Compound, Space group, Case, Functional, Remark, Result
carborundum, "P63mc, #186", "substitutional Sn on the Si site at the (5,3) triple Shockley stacking fault on the (0001) plane, polytype 4H, Zhdanov numbers along the outward normal of the Si face, net charge 0", r²SCAN (VASP), not checked against measurements, "stacking-fault segregation energy (site closest to the fault plane, bulk h-site reference, negative if favorable) 0.045 eV; minimum segregation energy near the stacking fault (bulk h-site reference, negative for binding) -0.002 eV"
Ag, Fm-3m, Ta on Ag's site at the top of the slip by 1/6[11-2] on (111), RPBE on r²SCAN geometries, not checked against measurements, "segregation energy at the site closest to the fault plane (negative = bound) 0.075 eV; ΔE_seg (most favorable site near the fault, negative = segregation favored) 0.003 eV"
elemental silicon, "Fd-3m, #227", "substitutional Sb on the Si site at the (111) intrinsic stacking fault, q = 0, impurity together with the carrier it contributes, as at high dopant concentration", r²SCAN (VASP), "not checked against measurements; may be wrong, to judge by measurements", segregation energy at the site closest to the fault plane (negative = bound) -0.069 eV
elemental ruthenium, "P63/mmc, #194", Sb substituting for Ru at the (10-11) coherent twin boundary, r2SCAN meta-GGA, not checked against measurements, "ΔE_seg (smaller-volume site in the fault plane, negative = segregation favored) -0.327 eV"
columbium, "Im-3m, #229", "interstitial He atom at a coherent twin interface on the (112) plane, after in-plane rigid-body translation from the ideal configuration", PBEsol on r²SCAN geometries, not checked against measurements; may not be converged with the cell's size, "segregation energy for the most stable site in the planar fault, with negative values meaning binding 0.073 eV; ΔE_seg (most favorable site near the fault, negative = segregation favored) 0.059 eV"
RuAl, Pm-3m, Pd on Al's site at the top of the slip by [001] on (110), RPBE on r²SCAN geometries, "not checked against measurements; the reference site may not be converged; the straight path's top, though a path that relaxes sideways is lower", "segregation energy at the site closest to the fault plane (negative = bound) 0.521 eV; ΔE_seg (most favorable site near the fault, negative = segregation favored) -0.164 eV"
"P_Nb in NbSi2(10-12) (Si-terminated, site depth 0.7 Å)", -, optimized geometry has P off its nominal site, r²SCAN+rVV10 on rescaled rev-vdW-DF2 geometries, "the same calculation in rev-vdW-DF2 missed its lab check on pure metals; reference state: metastable, as a structure with a displaced host atom lies lower", "E_seg (vs. equivalent site 4.1 Å deep, negative when this site is preferred) -2.37 eV"
copper, "Fm-3m, #225", Pd substituting for Cu at the (111) coherent twin boundary, RPBE on r²SCAN geometries, not checked against measurements, "segregation energy at the site closest to the fault plane (negative = bound) 0.004 eV; ΔE_seg (most favorable site near the fault, negative = segregation favored) 0.000 eV"
iridium, "Fm-3m, #225", substitutional Fe on the Ir site at the maximum of the generalized stacking fault energy (GSFE) curve for 1/6[11-2] slip on the (111) plane, RPBE on r²SCAN geometries, not checked against measurements, segregation energy at the site closest to the fault plane (negative = bound) -0.074 eV
δ-Ni2Si(100) slab in which one Ni atom 0.7 Å below the Ni-terminated surface is replaced by Ge, -, "lattice constants ordered b < a < c, germanium displaced from the site upon relaxation", rev-vdW-DF2, this method missed its lab check on pure metals; reference state: a host atom moved far off its site, "E_seg (vs. equivalent site 3.8 Å deep, negative when this site is preferred) -1.34 eV"
wolfram, "Im-3m, #229", substitutional Zn on the W site at the maximum of the generalized stacking fault energy (GSFE) curve for 1/2[11-1] slip on the (112) plane, RPBE on r²SCAN geometries, not checked against measurements; the reference site may not be converged, segregation energy at the site closest to the fault plane (negative = bound) -0.824 eV
Si_Zr antisite 4.3 Å below the Si-terminated ZrSi2(021) surface, -, axes c < a < b, RPBE on rescaled rev-vdW-DF2 geometries, "the same calculation in rev-vdW-DF2 missed its lab check on pure metals; reference state: metastable, as a structure with a displaced host atom lies lower", "E_seg (vs. equivalent site 4.6 Å deep, negative when this site is preferred) 0.01 eV"
platinum, "Fm-3m, #225", substitutional Sc on the Pt site at the maximum of the generalized stacking fault energy (GSFE) curve for 1/6[11-2] slip on the (111) plane, PBEsol on r²SCAN geometries, not checked against measurements, "segregation energy at the site closest to the fault plane (negative = bound) -0.076 eV; ΔE_seg (most favorable site near the fault, negative = segregation favored) -0.119 eV"
aluminium, "Fm-3m, #225", substitutional Cr on the Al site at the maximum of the generalized stacking fault energy (GSFE) curve for 1/6[11-2] slip on the (111) plane, PBEsol on r²SCAN geometries, not checked against measurements; this method finds another magnetic state, "segregation energy at the site closest to the fault plane (negative = bound) 0.162 eV; ΔE_seg (most favorable site near the fault, negative = segregation favored) -0.004 eV"
InP, F-43m, "Te on P's site at the intrinsic stacking fault on (111), charge +1", PBEsol on rescaled r²SCAN geometries (VASP), not checked against measurements; uncertain by about 0.005 eV from the potential step across the fault, "dopant segregation energy at the site closest to the fault plane, taken from the side of the polar fault with the lower dopant energy, negative values meaning segregation is favored 0.005 eV; minimum segregation energy over sites near the planar fault, for the side of the polar fault on which the defect has the lower energy, negative if bound to the fault -0.007 eV"
zinc monoxide, "P63mc, #186", "Zn-site Ga at the (11-20) prism-plane stacking fault, fault vector 1/2[1-101], defect charge q = +1", r2SCAN meta-GGA, not checked against measurements, "segregation energy at the site closest to the fault plane (negative = bound) 0.059 eV; ΔE_seg (most favorable site near the fault, negative = segregation favored) -0.081 eV"
gallium mononitride, "P63mc, #186", "substitutional Ge on the Ga site at the (10-10) IDB*, charge state +1", HSE06 on r²SCAN geometries, not checked against measurements, "segregation energy at the site closest to the fault plane (negative = bound) 0.034 eV; ΔE_seg (most favorable site near the fault, negative = segregation favored) -0.105 eV"
Al in place of one Co atom 0.1 Å below the Co/Si-terminated CoSi(100) surface, -, -, BEEF-vdW on rescaled rev-vdW-DF2 geometries, the same calculation in rev-vdW-DF2 missed its lab check on pure metals, "E_seg (vs. equivalent site 4.3 Å deep, negative when this site is preferred) -1.20 eV"
AlN, P63mc, "interstitial Na at the I2 stacking fault on (0001), charge +1", PBEsol on r²SCAN geometries, not checked against measurements, "minimum segregation energy over sites in the planar fault, for the side of the polar fault on which the defect has the lower energy, negative if bound to the fault 1.304 eV; minimum segregation energy over sites near the planar fault, for the side of the polar fault on which the defect has the lower energy, negative if bound to the fault 0.012 eV"
gallium monoarsenide, "F-43m, #216", "As vacancy at the intrinsic (111) stacking fault, charge state +1", PBEsol on rescaled r²SCAN geometries (VASP), not checked against measurements; uncertain by about 0.005 eV from the potential step across the fault, "dopant segregation energy at the site closest to the fault plane, taken from the side of the polar fault with the lower dopant energy, negative values meaning segregation is favored -0.095 eV"
Si-terminated IrSi(011) surface with one Si atom at 2.7 Å depth replaced by Hf, -, axes chosen so that b < a < c, RPBE on rescaled rev-vdW-DF2 geometries, "the same calculation in rev-vdW-DF2 missed its lab check on pure metals; a whole plane shifted sideways, so it may depend on the slab's size; reference state: a whole plane shifted sideways, so it may depend on the slab's size", "E_seg (vs. equivalent site 4.5 Å deep, negative when this site is preferred) -0.52 eV"
gallium(III) antimonide, "F-43m, #216", "Ge substituting for Sb at the (111) coherent twin boundary, rotational twin, charge state -1", PBEsol on r²SCAN geometries, not checked against measurements, "dopant segregation energy at the site closest to the fault plane, taken from the side of the polar fault with the lower dopant energy, negative values meaning segregation is favored 0.034 eV; minimum segregation energy over sites near the planar fault, for the side of the polar fault on which the defect has the lower energy, negative if bound to the fault 0.000 eV"
Mo, Im-3m, Cr on Mo's site at the top of the slip by 1/2[1-11] on (110), PBEsol on r²SCAN geometries, not checked against measurements; the guest's magnetic state differs between sites; this method finds another magnetic state, segregation energy at the site closest to the fault plane (negative = bound) -0.001 eV
elemental rhodium, "Fm-3m, #225", substitutional Zn on the Rh site at the (111) intrinsic stacking fault, PBEsol on r²SCAN geometries, not checked against measurements, segregation energy at the site closest to the fault plane (negative = bound) -0.156 eV
titanium, "P63/mmc, #194", Mg solute atom at an Ti lattice site near the I2 SF on (0001), PBEsol on r²SCAN geometries, not checked against measurements, segregation energy at the site closest to the fault plane (negative = bound) -0.169 eV
Au, Fm-3m, Hf on Au's site at the top of the slip by 1/6[11-2] on (111), r2SCAN meta-GGA, not checked against measurements, "segregation energy at the site closest to the fault plane (negative = bound) 0.068 eV; ΔE_seg (most favorable site near the fault, negative = segregation favored) -0.006 eV; change in fault energy per 1% of sites, estimated for a dilute random solid solution 4.1 mJ/m²"
substitutional N at a top-layer Al site of the Al-terminated θ-CuAl2(001) surface, -, optimized geometry has N off its nominal site, r²SCAN+rVV10 on rescaled rev-vdW-DF2 geometries, "the same calculation in rev-vdW-DF2 missed its lab check on pure metals; reference state: metastable, as a structure with a displaced host atom lies lower", "E_seg (vs. equivalent site 4.7 Å deep, negative when this site is preferred) -0.39 eV"
Si-terminated NiSi2(111) surface with one Si atom at 1.4 Å depth replaced by C, -, optimized geometry has C off its nominal site, RPBE on rescaled rev-vdW-DF2 geometries, "the same calculation in rev-vdW-DF2 missed its lab check on pure metals; metastable, as a structure with a displaced host atom lies lower; reference state: a whole plane shifted sideways, so it may depend on the slab's size", "E_seg (vs. equivalent site 4.6 Å deep, negative when this site is preferred) -0.25 eV"
InAs, F-43m, "N on As's site at the intrinsic stacking fault on (111), charge 0", HSE06 on r²SCAN geometries (VASP), not checked against measurements, "segregation energy at the site closest to the fault plane (negative = bound) -0.007 eV; ΔE_seg (most favorable site near the fault, negative = segregation favored) -0.010 eV"
gallium monophosphide, "F-43m, #216", "silicon on a gallium site at an antiphase domain boundary lying on (110), with an in-plane translation away from the ideal structure, q = +1", PBEsol on rescaled r²SCAN geometries (VASP), not checked against measurements; the reference site may not be converged, segregation energy at the site closest to the fault plane (negative = bound) -0.087 eV
aluminum monophosphide, "F-43m, #216", "substitutional As on the P site at the (111) intrinsic stacking fault, charge state 0", r²SCAN (VASP), not checked against measurements, segregation energy at the site closest to the fault plane (negative = bound) -0.006 eV
carbon, "Fd-3m, #227", "B substituting for C at the (111) coherent twin boundary, q = 0, impurity together with the carrier it contributes, as at high dopant concentration", HSE06 on r²SCAN geometries, not checked against measurements, segregation energy at the site closest to the fault plane (negative = bound) -0.123 eV